Simulation summary

According to DFT (PBEsol), Ti5AlC2 (titanium aluminum carbide) (P-6m2) has an elastic tensor component C33 of 266.4 GPa, an elastic tensor component C44 of 87.88 GPa, an isotropic Poisson ratio (VRH) of 0.223, a longitudinal acoustic velocity (polycrystalline average) of 7.907 km s⁻¹, a transverse acoustic velocity vT in polycrystalline form of 4.722 km s⁻¹ and an elastic Debye temperature θD of 650.2 K. At the DFT (PBEsol) level, ordered Sr1.5Ca0.5Cu (P4/mmm) shows an elastic tensor component C33 of 42.81 GPa, an elastic tensor component C44 of 13.85 GPa, a direction-averaged Drude plasma frequency of 3.553 eV, an intraband plasma energy for polarisation parallel to the basal plane of 3.433 eV, a c-axis unscreened plasma energy of 3.781 eV and a direction-averaged ρλ of 16.74 10⁻¹⁶ Ω m². At the DFT (PBEsol) level, Ba3PtAu2Sb3 (R32) shows an elastic tensor component C33 of 70.72 GPa, an elastic tensor component C44 of 22.39 GPa, an isotropic Poisson ratio (VRH) of 0.302, a longitudinal acoustic velocity (polycrystalline average) of 3.262 km s⁻¹, a transverse acoustic velocity vT in polycrystalline form of 1.736 km s⁻¹ and an elastic Debye temperature θD of 186.2 K. According to rVV10, WZrS2Te2 (P3m1) has an elastic tensor component C33 of 46.81 GPa, an elastic tensor component C44 of 7.94 GPa and an isotropic Poisson ratio (VRH) of 0.389. At the DFT (PBEsol) level, VZn3Cu2 intermetallic (P4/mmm) shows an elastic tensor component C33 of 184.2 GPa, an elastic tensor component C44 of 101.3 GPa, a direction-averaged Drude plasma frequency of 5.898 eV, an intraband plasma energy for polarisation parallel to the basal plane of 6.399 eV, a c-axis unscreened plasma energy of 4.741 eV and a direction-averaged ρλ of 9.411 10⁻¹⁶ Ω m². According to DFT (PBEsol), CsSbTe2 (R3m) has an elastic tensor component C33 of 51.56 GPa, an elastic tensor component C44 of 17.66 GPa, an isotropic Poisson ratio (VRH) of 0.279, a longitudinal acoustic velocity (polycrystalline average) of 2.916 km s⁻¹, a transverse acoustic velocity vT in polycrystalline form of 1.615 km s⁻¹ and an elastic Debye temperature θD of 159.3 K. At the DFT (PBEsol) level, La4Sc intermetallic (R-3m) shows an elastic tensor component C33 of 63.72 GPa, an elastic tensor component C44 of 15.38 GPa, an isotropic Poisson ratio (VRH) of 0.248, a longitudinal acoustic velocity (polycrystalline average) of 2.922 km s⁻¹, a transverse acoustic velocity vT in polycrystalline form of 1.692 km s⁻¹ and an elastic Debye temperature θD of 176.9 K. According to DFT (r2SCAN), ScAlO3 (scandium aluminum oxide) (R3c) has an elastic tensor component C33 of 260.2 GPa, an elastic tensor component C44 of 110.5 GPa, a frequency of the highest optical mode at Γ in the computed cell of 723.5 cm^-1, an isotropic Poisson ratio (VRH) of 0.261, a longitudinal acoustic velocity (polycrystalline average) of 9.165 km s⁻¹ and a transverse acoustic velocity vT in polycrystalline form of 5.210 km s⁻¹. As measured, ScAlO3 (Pnma) has a longitudinal speed of sound of 9.25 km/s (polycrystal, bulk density 4.15 g/cm3) and a transverse speed of sound of 4.86 km/s (polycrystal, bulk density 4.15 g/cm3). At the DFT (LDA) level, ZrSn2O6 (P-31m) shows an elastic tensor component C33 of 231.9 GPa, an elastic tensor component C44 of 134.5 GPa, an isotropic Poisson ratio (VRH) of 0.294, a longitudinal acoustic velocity (polycrystalline average) of 7.214 km s⁻¹, a transverse acoustic velocity vT in polycrystalline form of 3.896 km s⁻¹ and an elastic Debye temperature θD of 565.2 K. According to DFT (PBEsol), Ca2Pt3Sb (calcium platinum antimonide) (R-3m) has an elastic tensor component C33 of 221.3 GPa, an elastic tensor component C44 of 42.09 GPa, a direction-averaged Drude plasma frequency of 5.071 eV, an intraband plasma energy for polarisation parallel to the basal plane of 3.917 eV, a c-axis unscreened plasma energy of 6.815 eV and a direction-averaged ρλ of 14.74 10⁻¹⁶ Ω m². At the hybrid DFT (HSE06) level, ZrCuSn (P-6m2) shows an elastic tensor component C33 of 171.8 GPa, an elastic tensor component C44 of 75.83 GPa, a frequency of the highest optical mode at Γ in the computed cell of 218.4 cm^-1, an isotropic Poisson ratio (VRH) of 0.253, a longitudinal acoustic velocity (polycrystalline average) of 5.071 km s⁻¹ and a transverse acoustic velocity vT in polycrystalline form of 2.914 km s⁻¹. According to DFT (r2SCAN), Cd2MgS2Se (I-4m2) has an elastic tensor component C33 of 67.11 GPa, an elastic tensor component C44 of 25.20 GPa, an isotropic Poisson ratio (VRH) of 0.363, a longitudinal acoustic velocity (polycrystalline average) of 4.354 km s⁻¹, a transverse acoustic velocity vT in polycrystalline form of 2.017 km s⁻¹ and an elastic Debye temperature θD of 229.8 K. According to HISS, NaRuF6 (R-3) (remark: doubtful: it relaxed to a cell whose proportions differ from the given one's by over 8%) has an elastic tensor component C33 of 15.94 GPa, an elastic tensor component C44 of 7.80 GPa, a largest on-site spin moment of 1.962 μB, an isotropic Poisson ratio (VRH) of 0.026, a longitudinal acoustic velocity (polycrystalline average) of 2.101 km s⁻¹ and a transverse acoustic velocity vT in polycrystalline form of 1.466 km s⁻¹. According to DFT (PBEsol), Y5RuAl4 (P4/mmm) has an elastic tensor component C33 of 92.72 GPa, an elastic tensor component C44 of 63.08 GPa, an isotropic Poisson ratio (VRH) of 0.260, a longitudinal acoustic velocity (polycrystalline average) of 5.223 km s⁻¹, a transverse acoustic velocity vT in polycrystalline form of 2.976 km s⁻¹ and an elastic Debye temperature θD of 352.1 K. At the HSE06+D3(BJ) level, WHf3S8 (tungsten hafnium sulfide) (P-6m2) shows an elastic tensor component C33 of 62.86 GPa, an elastic tensor component C44 of 10.89 GPa and an isotropic Poisson ratio (VRH) of 0.277. At the HISS level, LuCoSi (lutetium cobalt silicide) (P4/nmm) shows an elastic tensor component C33 of 153.0 GPa, an elastic tensor component C44 of 85.96 GPa, an isotropic Poisson ratio (VRH) of 0.203, a longitudinal acoustic velocity (polycrystalline average) of 5.142 km s⁻¹, a transverse acoustic velocity vT in polycrystalline form of 3.140 km s⁻¹ and an elastic Debye temperature θD of 407.4 K.